DFT results

hexagonal MoWS4 (space group P-6m2) (-3% [11-20] uniaxial strain) was studied in r2SCAN+rVV10, where its total energy per atom referenced to zero strain equals 12.79 meV per atom and its uniaxial stress (tension positive) equals -7.728 GPa.
trigonal PtRbO6I (space group P312) ((11-20) plane strained biaxially by +0.8%) was studied in r2SCAN, where its total energy per atom referenced to zero strain equals 0.629 meV per atom and its ⟨σ_∥⟩ (tension positive) equals 0.754 GPa.
Within PBEsol+D3, rhombohedral InZnAsSe (space group R3m) ((0001) plane strained biaxially by +1%) is found to have a total energy per atom referenced to zero strain of 1.863 meV per atom and a ⟨σ_∥⟩ (tension positive) of 1.140 GPa.
Within LDA, α-SnS (space group Pnma) (+2% biaxial strain in the (100) plane) is found to have a total energy per atom referenced to zero strain of 5.100 meV per atom and a ⟨σ_∥⟩ (tension positive) of 1.680 GPa.
orthorhombic CuCsSe (space group Cmcm) (+2.4% [100] uniaxial strain) was studied in PBEsol, where its total energy per atom referenced to zero strain equals 1.126 meV per atom and its uniaxial stress (tension positive) equals 0.430 GPa.
Within PBEsol, Mg3Zn2O5 (space group R-3m) (+0.8% biaxial strain in the (0001) plane) is found to have a total energy per atom referenced to zero strain of 1.226 meV per atom and a ⟨σ_∥⟩ (tension positive) of 2.843 GPa.
Within PBEsol, orthorhombic Al3RhIr2 (space group Cmmm) ((001) plane strained biaxially by -1%) is found to have a total energy per atom referenced to zero strain of 2.957 meV per atom and a ⟨σ_∥⟩ (tension positive) of -3.374 GPa.
B-type scandia (+0.75% [001] uniaxial strain) was studied in r2SCAN, where its total energy per atom referenced to zero strain equals 0.610 meV per atom and its uniaxial stress (tension positive) equals 2.327 GPa.